Computed values

Q: What does HSE06 give for C on O's site next to interstitial H in HfO2 (space group Pca21) (in its lowest form at each charge) (remark: not checked against measurements)?
A: The lowest principal value of the elastic dipole (positive if it expands the crystal) (charge -3, Fermi level at the valence band top) is 7.7 eV, the middle principal value of the elastic dipole (positive if it expands the crystal) (charge -3, Fermi level at the valence band top) is 18.0 eV and the highest principal value of the elastic dipole (positive if it expands the crystal) (charge -3, Fermi level at the valence band top) is 25.7 eV.

Q: What does binary-encounter-Bethe (BEB) theory on Hartree-Fock orbitals with an ωB97M-V threshold give for gaseous Ta(O)Me (name: methyloxotantalum) (remark: not checked against measurements; Hartree-Fock's electronic state may differ from DFT's; spin-contaminated)?
A: The total electron-impact ionization cross section at 8 eV is 0.162 Å², the total electron-impact ionization cross section at 10 eV is 0.794 Å², the total electron-impact ionization cross section at 12 eV is 1.35 Å², the total electron-impact ionization cross section at 15 eV is 2.46 Å², the total electron-impact ionization cross section at 20 eV is 4.63 Å² and the total electron-impact ionization cross section at 30 eV is 7.32 Å².

Q: What does HSE06 + one-dimensional multiphonon theory give for the point defect Ga<sub>In</sub> in bixbyite In<sub>2</sub>O<sub>3</sub> (space group Ia-3) (6-fold O-coordinated In site, mean distance 2.18 Å, total magnetic moment 1 μB for q = +1 and 0 μB for q = 0) (remark: the host also self-traps holes; from an extrapolated curve; such values missed their lab check badly, and real capture can be far faster)?
A: The direct multiphonon capture cross-section at 300 K (hole capture at charge 0) is 5e-17 cm², the direct multiphonon capture cross-section at 150 K (hole capture at charge 0) is 7.4e-18 cm², the direct multiphonon capture cross-section at 450 K (hole capture at charge 0) is 1.2e-16 cm², the direct multiphonon capture coefficient at 300 K (hole capture at charge 0) is 2.6e-10 cm³/s and the activation energy of the capture cross-section near 300 K (hole capture at charge 0) is 0.06 eV.

Q: What does LAK on r2SCAN geometries give for an In atom (bonded to 5 O at 2.04 to 2.29 Å) in low-density amorphous structure of InGaZnO<sub>4</sub> at 5.53 grams per cubic centimetre (melt-quench model no. 2, without defects) (remark: such values missed their lab check, which had only other elements; a learned potential made the glass)?
A: The quadrupole coupling C_Q of ¹¹⁵In is 370 MHz.

Task: estimate the LAK + Boltzmann transport with a constant mean free path result for SrAu<sub>2</sub>Sn<sub>2</sub> (space group P4/nmm) (r2SCAN-relaxed structure) (remark: the same calculation in r2SCAN missed its lab check).
Answer: apparent carrier density from the size of the mean Hall coefficient at 295 K 2.23 ×10²² cm⁻³ and Hall mobility at 295 K per nm of mean free path 1.79 cm²/(V s)

Task: estimate the scalar-relativistic MP2 result for the copper–palladium neutral-atom pair in isolation (lowest state found, classical two-body scattering using the repulsive portion of V(R), COM collision energy) (remark: not checked against measurements; less sure, as one determinant describes the pair poorly).
Answer: momentum-transfer cross section (at 100 eV) 4.09 Å²

Task: estimate the RPBE on r2SCAN+rVV10 geometries result for a short-circuited Pt(001)/PbTiO<sub>3</sub>(001)/Pt(001) capacitor with a tetragonal P4mm film (17 cation planes thick, ending in TiO2, fcc Pt strained to fit the film, abrupt single-domain model, with Hf in place of all the outermost cations at its top interface, polarized toward the top interface) (remark: the same calculation in HSE06 missed its lab check).
Answer: electron barrier (interface that the polarization points away from) 0.94 eV, electron barrier (interface that the polarization points toward) 1.48 eV, hole barrier (interface that the polarization points away from) 0.88 eV and hole barrier (interface that the polarization points toward) 0.34 eV

Task: estimate the transition-state theory on rev-vdW-DF2//r2SCAN+rVV10 result for bis(ethylcyclopentadienyl)ruthenium adsorbed on a full inhibitor layer of acetic acid (bound by AcOH → C2H3O2* + ½ H2; 5.6 per nm²), less one molecule per cell, on clean TiN(100) (1.78 nm² periodic slab, gas held at 10 Pa) (remark: not checked against measurements; its electronic state is in doubt; with estimated vibrations).
Answer: log10 of the equilibrium fractional coverage by the intact molecule, ignoring reactions (250 °C) -5.0

Task: estimate the TASK on r2SCAN+rVV10 geometries result for tantalum-doped 2H-MoS<sub>2</sub> (P63/mmc) at a doping level of 7.7×10²⁰ atoms/cm³ (4.17% Mo-site substitution) (non-SOC calculation, bulk layered phase, ordered array of charge-neutral dopants, undoped lattice constants from r2SCAN+rVV10) (remark: not checked against measurements).
Answer: Fermi level below the valence band edge 0.365 eV and Fermi level below the conduction band edge 1.537 eV

Q: What does transition-state theory on rev-vdW-DF2//r2SCAN+rVV10 give for the reaction C3H9OSi* + H* → C3H10OSi at a full inhibitor layer of chlorotrimethylsilane (bound by SiMe3Cl + H* → SiC3H9* + HCl; 2.7 per nm²) on amorphous Al2O3 with 7.2 OH per nm² (1.11 nm² cell) (remark: r2SCAN+rVV10 missed its lab check on layers' densities and losses; one patch of a glass that a learned potential made; the slab has a lower form)?
A: The log10 of the net rate per site in s⁻¹, ignoring competing reactions (150 °C) is 6.9, the log10 of the net rate per site in s⁻¹, ignoring competing reactions (250 °C) is 9.1, the log10 of the net rate per site in s⁻¹, ignoring competing reactions (350 °C) is 10.4 and the log10 of the net rate per site in s⁻¹, ignoring competing reactions (450 °C) is 11.0.

Q: What does detailed balance with unit sticking on optB88-vdW//rev-vdW-DF2 give for C<sub>6</sub>H<sub>6</sub> adsorbed on the Cu(111) surface (remark: the same calculation in rev-vdW-DF2 missed its lab check on binding energies)?
A: The log10 of the desorption rate constant in s⁻¹ (200 °C) is 8.4, the log10 of the desorption rate constant in s⁻¹ (300 °C) is 9.4 and the log10 of the desorption rate constant in s⁻¹ (400 °C) is 10.2.

Q: What does harmonic transition-state theory on optB88-vdW//rev-vdW-DF2 give for the reaction Al(C2H5)3* → Al(C2H5)2* + C2H5* on Al/Ni-terminated NiAl(110) precovered with 2.1 CH2CHCH2 per nm² (surface cell area 0.94 nm²) (remark: the same calculation in rev-vdW-DF2 missed its lab check on clean surfaces' barriers; only an estimate, as no saddle converged; may be too fast, as any rise to the separated fragments isn't counted)?
A: The log10 of the forward rate constant in s⁻¹ (200 °C) is 8.3, the log10 of the forward rate constant in s⁻¹ (300 °C) is 8.9, the log10 of the forward rate constant in s⁻¹ (400 °C) is 9.2 and the log10 of the reaction probability per collision from the gas (300 °C, if the layer doesn't block it) is 0.0.

Q: What does rev-vdW-DF2 give for the surface reaction between MoOF<sub>4</sub>* and SiH<sub>3</sub>* giving MoOF<sub>3</sub>* and SiH<sub>3</sub>F* on molybdenum (110)?
A: The Mo-F distance in the transition state (breaking bond) is 2.36 Å, the F-Si distance in the transition state (forming bond) is 2.00 Å, the magnitude of the transition state's imaginary frequency (rigid slab) is 194 cm-1, the net Bader charge on the adsorbate in the transition state is -2.36 e and the zero-point correction to the forward barrier is -0.01 eV.

Q: What does HSE06 ΔSCF give for a Hf atom (bonded to 5 O at 1.99 to 2.25 Å and 1 N at 2.25 Å; bonded to the added N; 0.6 Å into the amorphous HfO2 from the interface) at an O vacancy with added NH (charge 0; 1.0 Å into the amorphous In2O3 from the interface) in a stack of a-HfO<sub>2</sub> on a-In<sub>2</sub>O<sub>3</sub> (remark: atoms' shifts narrowly missed their lab check; one small model of the interface; the frozen core made Hf's shifts 21% too large in test molecules)?
A: The core-level Hf 4f binding-energy shift (relative to the mean line inside the amorphous HfO2 without the defect) is -0.08 eV.

Q: What does r2SCAN on r2SCAN+rVV10 geometries give for a surface Co atom (bonded to 9 Co, and to Si and Cl of the adsorbate; 0.2 Å above the adsorbate-free surface's top heavy atom) beside reacted Si(nPr)Cl3 (split into C3H7ClSi (on Co) and 2 × Cl (on Co)) on clean Co(0001) (1.19 nm⁻² coverage) (remark: other products may be lower)?
A: The Bader charge of Co (ground state) is -0.01 e, the Bader charge of Co (with the core hole, counting its charge) is -0.09 e, the local spin moment of Co (ground state) is 1.61 μB and the local spin moment of Co (with the core hole) is 0.36 μB.

Task: estimate the r2SCAN result for oxygen vacancy near the a-HfO<sub>2</sub>/a-InGaZn<sub>4</sub>O<sub>7</sub> interface (interface 2, depth 2.9 Å into a-InGaZn<sub>4</sub>O<sub>7</sub>, CN(Ga) = 1, CN(Zn) = 3) (remark: one site in one model; shallow levels aren't counted; a lower structure may be missing).
Answer: stable charge across the gap of amorphous InGaZn4O7 2 e